First-principles data

formula; symmetry; case; theory; remark; result
triclinic Sr16BiCo7Nb8O48; P-1; -; r2SCAN+U; -; "largest atomic moment 3.02 μB; magnetisation 0.02 T; lead of parallel spins over the best other order -8 meV per magnetic atom"
tetragonal Co4Au5; I4/mmm; -; r2SCAN; -; "density 15.05 g/cm³; energy above competing phases 188 meV/atom; cohesive energy 3.81 eV/atom; states at Fermi level 0.61 per eV per atom"
AgS2; Pa-3; -; r2SCAN; -; bulk modulus 65 GPa
orthorhombic CdSnAsP; I212121; -; HSE06; -; computed band gap 0.8 eV
tetragonal Co8Pd; I4/mmm; -; r2SCAN; -; magnetic moment 1.7 μB per atom
orthorhombic Y3Al4; Immm; -; PBEsol; -; volume 22 Å³ per atom
hexagonal GST-147; -; -; r2SCAN; -; magnetic moment 0.0 μB per atom
ThFeIr2; P4/mmm; -; r2SCAN; -; magnetic moment 0.0 μB per atom
alpha-strontium metasilicate; -; -; r2SCAN, intrinsic part, bands filled at 300 K; -; "spin Hall conductivity in r2SCAN 1 ħ/e S/cm; spin Hall conductivity in r2SCAN with the spin along its own flow 0 ħ/e S/cm"
tetragonal AgCu2SbTe4; I-42m; N_i; r2SCAN+rVV10; -; "volume that one added N atom takes up 0.7 Å³; change of the cell's net moment with one N atom added 0.00 μB"
MoPt2-type VPt2; Immm; (015) face; r2SCAN; -; work function 4.9 eV
LiCdVO4; Cmcm; (010) surface; r2SCAN+U; -; surface energy 0.6 J/m²
monoclinic RaMo(AsO4)2; C2/m; -; r2SCAN+U; -; magnetic moment 0.0 μB per atom
ScPt5Si; P4/mmm; -; r2SCAN; -; "shear modulus 92 GPa; Young's modulus 243 GPa"
orthorhombic Zn2SnGeN4; Pmn21; -; r2SCAN; -; "electrons' distance to the next band at their edge 2.25 eV; holes' least distance to the next band, among the states near their edge 0.11 eV; hole mass in the lightest direction 0.38 mₑ; hole mass in the heaviest direction 2.88 mₑ; distance from the holes' edge to the other spin's 0.00 eV; holes' distance to the next band at their edge 0.20 eV"
monoclinic BiIn3S4; Cc; Ca_In; a hydrogen-like model (on r2SCAN+rVV10's band mass); a hydrogen-like estimate; "defect's donor level by HSE06, below the conduction-band bottom 0.01 eV; defect's deepest level by HSE06, from the nearer band edge 0.01 eV"